Simulation summary

potassium silver carbonate (KAgCO3) [Pcca]
functional: r²SCAN
elastic stiffness constant C11: 61.3 GPa
elastic stiffness constant C12: 33.1 GPa
elastic stiffness constant C13: 14.1 GPa
elastic stiffness constant C22: 126 GPa
elastic stiffness constant C23: 20.3 GPa
elastic stiffness constant C33: 60.0 GPa

ScNbRu2 [P4/mmm]
functional: r²SCAN
DOS at E_F: 0.24 per eV per atom

zirconium cobalt silicide (Zr3Co6Si5) [Pmmn]
functional: r²SCAN
mean Zr Bader volume: 12.7 Å³
mean Co Bader volume: 12.9 Å³
mean Si Bader volume: 14.0 Å³

zirconium disilicide (ZrSi2) [Cmcm]
functional: r²SCAN
number of electrons in occupied 4d states per Zr atom: 3.4
occupied Zr 4d band center relative to the Fermi level: -3.09 eV
number of electrons in occupied 3p states per Si atom: 2.8
occupied Si 3p band center relative to the Fermi level: -4.06 eV

calcium ruthenium nitride (Ca4RuN4) [P-1]
functional: r²SCAN
E_f: -0.78 eV/atom

C20H20Br4O8 [P-1]
functional: r2SCAN+rVV10
electron m* at 15° relative to [1−10]: 1.5 m_e
electron m* at 9° relative to [110]: 8.8 m_e

SrSc2Pt2 intermetallic [I4/mmm]
functional: r²SCAN
bulk resistivity times mean free path along the axis where the product is largest: 26.9 ×10⁻¹⁶ Ω m²

MgMnGa2O6 [R3]
functional: r2SCAN+U
splitting between the top valence band and the next same-spin band: 0.02 eV

Sc4PI5 [C2/m]
functional: r2SCAN+rVV10
mean imaginary part of the interband dielectric function from 800 to 2500 nm: 4.8

tungsten chromium phosphide (W3CrP8) [Cm]
functional: r²SCAN
net magnetic moment μ: 0.00 μB/atom

C7H7NO6Zn [C2/c]
functional: r2SCAN+rVV10
elastic stiffness constant C46: -1.7 GPa

silver nickel sulfide (AgNi2S3) [P-3m1]
functional: r²SCAN
mean Ag Bader volume: 18.9 Å³
mean Ni Bader volume: 10.2 Å³
mean S Bader volume: 19.5 Å³